| compound | symmetry | case | theory | remark | result |
|---|---|---|---|---|---|
| O diffusion along the coincidence interface of Mo(110) with Ru(0001) | - | near-coincidence match 15:16, rotated through 24.7°, Ru layer strained in plane by 3% and 0.9% | RPBE | the same calculation in r2SCAN missed its lab check; an idealized interface | migration barrier of the interstitial O (along [-111]) 0.79 eV; migration barrier of the interstitial O (along [1-12]) 0.79 eV |
| α-quartz GeO₂ | P3₁21, #152 | (N_O + N_O) complex, charge -1, spin 1/2, about C1 symmetry, nucleus: O with 2 Ge at 1.72 to 1.79 Å, 5.78 Å from the atom with the most spin | hybrid DFT (HSE06) | this charge is never the stable one | net p spin on the atom (in its PAW sphere) 0.004 electrons |
| C replacing O near the interface of an amorphous Al₂O₃ layer on amorphous InGaZn₄O₇ | - | in the amorphous InGaZn₄O₇, 6.6 Å away from interface 1 | HISS | one site in one model; a metastable level in HSE06; includes a wider rearrangement of the stack; the same calculation in HSE06 missed its lab check | transition level above valence band of amorphous InGaZn4O7 (+3/+2) 1.90 eV |
| the gas-phase dissociation SeH(NEt2)⁺ → Se(NEt2)⁺ + H | - | - | ωB97M-V//ωB97X-D3(BJ) | not checked against measurements; the ion is at best metastable | dissociation energy at 0 K 2.73 eV |
| ZrHfO₄ | Pc, #7 | La_Hf, μ_tot(q = +1) = 2 μB, μ_tot(q = 0) = 1 μB | HISS | the same atoms are lower as another defect | mass-weighted displacement ΔQ between the charge states (+1/0) 3.45 amu^½ Å; largest displacement of an atom between the charge states (+1/0) 0.18 Å |
| parallel bilayer of H-WTe2 on PtS2 sliding from AbC AbA to AbC BcB stacking | - | stacking written from the bottom layer up, anion sites capitalized, lattice mismatch fully accommodated by strain | rev-vdW-DF2 | not checked against measurements | lattice constant 3.539 Å; change in the electrostatic potential step (vacuum above minus below) -56.1 mV; switchable 2D polarization (half the magnitude of the change in the vertical dipole per area) 0.248 pC/m |
| initially bare monoclinic WO₃ (001) surface at a HBr coverage of 1.8 nm⁻² | - | 1.08 nm^2 surface supercell | r2SCAN+rVV10 | - | mean Bader charge (added H bonded to 1 O) 0.64 e; mean H-O bond length (added H bonded to 1 O) 0.978 Å |
| tetragonal TiPbO₃ | P4mm, #99 | Clᵢ, atoms exchanged with reservoirs of the pure elements | hybrid DFT (HSE06) | a lower state may be missing; the guest may have taken a host atom's site; not checked against measurements | formation energy with Fermi level at valence band top (charge +3) 1.80 eV |
| gas-phase RhF₆···SiCl₄ adduct formed prior to ligand exchange to RhClF₅ and SiCl₃F | - | quartet PES | ωB97X-D3(BJ) | - | Si-F distance (bond that the reaction forms) 1.78 Å; Si-F Mayer bond order (bond that the reaction forms) 0.65 |
| 4H-SiC | P6₃mc, #186 | (N_C + V_Si) complex, hk configuration, C(h) and Si(k) sites, total magnetic moment 1 μ_B for q = 0 and 2 μ_B for q = -1 | DD-r2SCAN | may be a broken-symmetry spin state; such values missed their lab check | relaxation energy (charge 0, from the geometry of charge -1) 0.30 eV; Huang Rhys factor (charge 0, from the geometry of charge -1) 4.3; effective phonon energy (charge 0, along the 0/-1 configuration coordinate) 59 meV; relaxation energy (charge -1, from the geometry of charge 0) 0.28 eV; Huang Rhys factor (charge -1, from the geometry of charge 0) 4.1; effective phonon energy (charge -1, along the 0/-1 configuration coordinate) 56 meV |
| amorphous Ga-Zn mixed oxide with a molar Ga-to-Zn ratio of 1:1 | - | metal atom (of those within 4 Å) whose 1s level changes most at interstitial H (charge +1) | DFT (r2SCAN) | such values missed their lab check; a learned potential made the glass; some sites include a lasting rearrangement of the glass | size of the quadrupole coupling C_Q of ⁶⁷Zn (mean over 14 sites where that is Zn) 29.5 MHz; size of the quadrupole coupling C_Q of ⁶⁷Zn (lowest of 14 sites where that is Zn) 12.3 MHz; size of the quadrupole coupling C_Q of ⁶⁷Zn (highest of 14 sites where that is Zn) 50.0 MHz; scatter (1σ) of the size of the quadrupole coupling C_Q of ⁶⁷Zn (over 14 sites where that is Zn) 12.0 MHz; size of the quadrupole coupling C_Q of ⁷¹Ga (mean over 18 sites where that is Ga) 16.0 MHz; size of the quadrupole coupling C_Q of ⁷¹Ga (lowest of 18 sites where that is Ga) 4.7 MHz |
| baddeleyite (ZrO₂) | - | (Cl_O + Ta_Zr) complex, charge -1, spin 1/2, on the O site with 3 Zr at a mean 2.09 Å, about C1 symmetry, nucleus: O with 2 Zr at 2.06 to 2.13 Å and 1 Ta at 2.09 Å, 2.09 Å from the atom with the most spin | DD-PBE0 on HSE06 geometries | this charge is never the stable one; the sign means little, as η is near 1 | quadrupole coupling eQVzz/h of ¹⁷O -1.55 MHz |
| gas-phase ligand-exchange reaction SiH(CH₂CH₃)₂(CH₃) + Zn(C₂H₅)₂ → SiH(CH₂CH₃)₃ + Zn(C₂H₅)(CH₃) | - | - | CCSD(T)//ωB97X-D3(BJ) | not checked against measurements | reaction enthalpy at 298 K -8.2 kJ/mol |
| bare (101̄0) surface of AlN | - | ordered monolayer of the phosphonic acid C12H24F3O3P (R-PO(OH)2 → RPO3H* + H*, R = 12,12,12-trifluorododecyl, H* on a surface anion) | r2SCAN+rVV10 on rev-vdW-DF2 geometries | not checked against measurements; a small difference, which magnifies errors; at one density or more, protons moved, so the layer isn't quite the equation's product | reaction energy per added molecule (on going from 2.59 to 3.24 per nm², negative if favourable) -8.7 eV |
| F₂ adsorbed on the hydroxylated (101̄0) surface of wurtzite ZnO carrying 3.0 terminal OH, 3.0 bridging OH and 3.0 H₂O per nm² | - | 0.75 intact molecules per nm² | HSE06-D3//r2SCAN+rVV10 | not checked against measurements; at best metastable, as a reacted form is lower in r2SCAN+rVV10 | adsorption energy (negative if bound) 0.07 eV |
| β-Si₃N₄ | - | Zn_Si, charge-neutral, N↑ − N↓ = 2 | r2SCAN + T-matrix | not checked against measurements; leaves out scattering by the defect's spin or reorientation; this method makes the pure crystal's conductivity far too high; the force constants are rough; sensitive to a small gap between the defect's levels | lowest resonant phonon-scattering frequency (sharp or broad, from the scattering phase shifts) 4.2 THz |
| amorphous In-Ga-Zn oxide (In:Ga:Zn = 5:1:6) | - | O atom (bonded to 1 In and 3 Zn; 3.18 Å from the defect) at interstitial H (charge -1; as a hydroxyl; nearest metals Zn at 2.5 Å, Zn at 2.6 Å, Ga at 2.7 Å, In at 2.7 Å and In at 2.8 Å) | DFT (r2SCAN) | not checked against measurements; a learned potential made the glass; it may ionize in a larger cell; metals trap two of the electrons, and in HSE06 such forms are almost never as stable as charge +1; includes a lasting rearrangement of the glass; without the cell's charged background, about 0.2 eV higher per unit of positive charge; with the core hole its sign may differ | initial-state O 1s binding-energy shift (relative to its element's mean in the defect-free film) 0.30 eV; initial-state O 1s binding-energy shift (relative to the same atom without the defect) 0.01 eV |
| aqueous cleavage of the Si-H bond of Si(OH)3-H by F⁻ with NH4⁺ | - | explicit solvation by 3 extra waters, 1 molar etchant in preassociated form, associative channel | PBE0-D3(BJ)/SMD//B3LYP-D4 | this method missed its lab check | Gibbs energy barrier at 25 °C (largest rise from the reactants or any minimum reached first) 69.8 kJ/mol; log10 of the Eyring rate per bond in s⁻¹ (25 °C, 1 mol/L of preassociated etchant) 0.6 |
| GaN | - | (Sn_Ga + Hᵢ) complex, charge +1, spin 1/2, about Cs symmetry, nucleus: Ga with 4 N at 1.93 to 1.96 Å, 3.23 Å from the atom with the most spin, mean of 2 alike | hybrid DFT (HSE06) | this charge is never the stable one | quadrupole coupling eQVzz/h of ⁶⁹Ga -7.63 MHz; field-gradient asymmetry η 0.89; net spin on the atom (in its Voronoi cell) 0.001 electrons; net s spin on the atom (in its PAW sphere) -0.001 electrons; net p spin on the atom (in its PAW sphere) -0.001 electrons |
| CH₂CN* → CHCN* + H* on Hf/N-terminated HfN(100) | - | - | r2SCAN+rVV10//rev-vdW-DF2 | not checked against measurements | reaction energy (each species adsorbed separately) -0.16 eV |
| GeAsSe | Pnna, #52 | Pdᵢ | r2SCAN+rVV10 | the spin is unsure; a lower state may be missing | unpaired electrons (charge +2) 0.0; unpaired electrons (charge +1) 1; unpaired electrons (charge 0) 0.0; local moment on the Pd atom (charge +1, in its PAW sphere) 0.34 μB |
| Cd single atom on a free-standing 1H-MoTe₂ monolayer with a single O-for-Te substitution in the top Te layer | - | adsorption from the upper side, relaxed | r2SCAN+rVV10 | - | Bader charge of Cd 0.20 e; Hirshfeld moment of Cd 0.00 μB; net spin moment 0.0 μB; shortest Cd-O distance 2.53 Å |
| gas-phase dissociative electron attachment e⁻ + GeCl3(hfac) → GeCl2(hfac) + Cl⁻ | - | hfac: hexafluoroacetylacetonato | B2GP-PLYP-D3(BJ)//ωB97X-D3(BJ) | not checked against measurements | thermochemical threshold energy at 0 K -0.55 eV |
| gas-phase ligand exchange Nb((CH3)3CN)(N(CH3)2)3 + SiH(CH3)3 → NbH((CH3)3CN)(N(CH3)2)2 + Si(CH3)3(N(CH3)2) | - | - | ωB97X-D3(BJ) | - | Nb-H distance (new bond in the first product) 1.81 Å; Nb-H Mayer bond order (new bond in the first product) 0.94; Hirshfeld charge on the Nb in the first product 0.69 e; Si-N distance (new bond in the second product) 1.74 Å; Si-N Mayer bond order (new bond in the second product) 1.07; Hirshfeld charge on the Si in the second product 0.41 e |
| one S atom on free-standing graphene with a six-atom hole (one ring) whose 6 rim atoms are replaced by N | - | - | HSE06-D3(BJ) on r2SCAN+rVV10 geometries | barely checked against measurements | energy relative to an adatom on the pristine sheet (at its deepest site) -0.98 eV |
| monoclinic HfO₂ | P2₁/c, #14 | (Y_Hf + Liᵢ) complex, charge -1, spin 1/2, about C1 symmetry, nucleus: Li with 5 O at 1.84 to 2.12 Å and 2 Hf at 2.44 to 2.59 Å, part of the defect, 2.44 Å from the atom with the most spin | r2SCAN on HSE06 geometries | this charge is never the stable one | isotropic ⁷Li hyperfine coupling a -0.96 MHz; axial ⁷Li hyperfine coupling b (A∥ = a + 2b) 0.64 MHz; quadrupole coupling eQVzz/h of ⁷Li -0.31 MHz; net spin on the atom (in its Voronoi cell) 0.007 electrons |
| amorphous In-Zn mixed oxide with a molar In-to-Zn ratio of 1:2 | - | In atom (bonded to 5 O; 3.41 Å from the defect) at interstitial H (charge -1; as H on metal; nearest metals Zn at 1.6 Å, In at 1.8 Å, Zn at 2.3 Å, Zn at 3.3 Å and In at 3.4 Å) | HSE06 on r2SCAN geometries | such values missed their lab check, which had only other elements; a learned potential made the glass; usually not the lowest form at this charge; the sign means little, as η is near 1 | quadrupole coupling C_Q of ¹¹⁵In -234 MHz |
| amorphous SiO₂ carrying 2.1 O-bound trimethylsilyl groups and 2.1 OH on each square nanometer | - | etch step (*O)3Si(OH) + HF(g) + NH3(g) → (*O)3SiF + H2O(g) + NH3(g) (HF replacing OH, with NH3 as the proton's relay), at the Si atom initially coordinated to four O atoms at 1.60, 1.61, 1.62 and 1.65 Å, breaking the 1.62 Å bond, 1.45 nm² supercell | r2SCAN+rVV10 | this method missed its lab check on barriers; one patch of a glass that a learned potential made; one site of one small amorphous model | transition-state energy (relative to the separated reactants) -0.56 eV; reverse barrier (from the adsorbed products) 0.83 eV |
| amorphous In-Zn mixed oxide with a molar In-to-Zn ratio of 1:5 | - | Zn atom (bonded to 4 O; to 5 O without the defect; 3.57 Å from the defect) at interstitial H (charge -1; as H on metal; nearest metals Zn at 1.7 Å, Zn at 1.7 Å, Zn at 1.9 Å, Zn at 3.1 Å and Zn at 3.2 Å) | DFT (r2SCAN) | such values missed their lab check; a learned potential made the glass; usually not the lowest form at this charge | quadrupole coupling C_Q of ⁶⁷Zn -21.5 MHz; field-gradient asymmetry η 0.68 |
| Ge(100)-(2×1) saturated with coadsorbed OH and H (one of each per dimer, OH in a same-side arrangement along the row) | - | etch step (*Ge)2(*GeH)Ge(OH) + HF(g) → (*Ge)(*GeH)GeF(OH) + *GeH (HF breaking the Ge-Ge back bond), at the Ge (initially O 1.80 Å, Ge 2.44/2.45/2.52 Å) where the 2.44 Å bond breaks, 1.28 nm² cell area | transition-state theory on r2SCAN+rVV10 | this method missed its lab check on barriers | log10 of the rate of crossing the barrier in s⁻¹ (from the gas at 1 Torr, per free site, 250 °C) -7.0; log10 of the rate of crossing the barrier in s⁻¹ (from the gas at 1 Torr, per free site, 600 °C) -3.2; log10 of the rate constant of crossing the barrier in s⁻¹ (from the adsorbed state, 25 °C) -16.8; log10 of the rate constant of crossing the barrier in s⁻¹ (from the adsorbed state, 250 °C) -4.1; log10 of the rate constant of crossing the barrier in s⁻¹ (from the adsorbed state, 600 °C) 2.7 |
| atomic Cl adsorbed on Co/Si-terminated CoSi(100) precovered with 0.6 iPr-dad per nm² | - | 1.56 nm² cell, iPr-dad: 1,4-diisopropyl-1,4-diazabutadiene | r2SCAN+rVV10//rev-vdW-DF2 | the same calculation in rev-vdW-DF2 missed its lab check on clean surfaces; the energy of spin polarization is rev-vdW-DF2's; the slab's lower magnetic state isn't used; the clean surface's cell may differ in width | change in adsorption energy from the clean surface (positive if weaker) -0.14 eV |
| extra Ag atom in organosilicate glass (SiCOH) with CH₂ as a quarter of its bridges | - | charge state 0, averaged over the lowest-energy site in each cell | HSE06 on r2SCAN geometries | not checked against measurements; the glass is a bond-switching model | solution energy (against a free Ag atom) 0.04 eV |